DFT results

- Rb2HgGeSe4 (I-42m), (001) surface, 10.4 Å film: PBEsol WF 5.2 eV
- Nb3Ir (Pm-3n): LDA (VWN) DOS near E$_F$ (about ±0.4 eV) 0.785 states/eV per atom
- BaPdGe2 (R-3m), (10-10) surface, 12.4 Å film: r2SCAN DOS near E$_F$ (about ±0.2 eV) 0.289 states/eV per atom
- (1 1 0)-oriented Ta$_3$Cr surface (P4/mmm), 4.5 Å thin film: HISS+SOC (remark: doubtful) DOS near E$_F$ (about ±0.2 eV) 0.911 states/eV per atom
- BaSrLaO$_3$ (C2/c): r2SCAN formation energy from the elements -3.0 eV/atom
- YZnIn$_6$ (P4/mmm), Pb$_\text{In}$ center (site 1 of 2), 1 in every 24 substituted: HSE06 DOS near E$_F$ (about ±0.4 eV) 0.418 states/eV per atom
- In$_5$Ga$_3$P$_6$Sb$_2$ (Fmm2), V$_\text{In}^{0}$ center (next to 4 P), 32-atom simulation cell: HSE06 (remark: doubtful) total magnetization of the cell 0.250 μB, largest single-site spin moment (m$_{max}$) 0.127 μB
- (1 1 0)-oriented PaCl$_4$ surface (I4$_1$/amd), 8.8 Å thin film: PBEsol (remark: doubtful) net magnetic moment μ 0.2 μB per atom
- (0 0 1)-oriented Pu surface (Fddd), 10.5 Å thin film: PBEsol+SOC theoretical E$_{gap}$ 0.0 eV; vs lab value: bulk Pu (γ, orthorhombic, Fddd): band gap = 0 eV (metallic, no gap)
- YNi2CuGa4 (R-3m), (11-20) surface, 4.1 Å film: HSE06 DOS near E$_F$ (about ±0.2 eV) 0.455 states/eV per atom
- Hf$_2$SnS$_6$ (P$\bar{3}$1m): PET-OMat-S+D3(BJ) (machine-learned potential) K$_0$ 41 GPa
- Mg$_4$Ta$_3$TiN$_8$ (R$\bar{3}$m), V$_\text{Mg}^{0}$ center (site 2 of 2), 32-atom simulation cell: AM05 DOS near E$_F$ (about ±0.4 eV) 0.257 states/eV per atom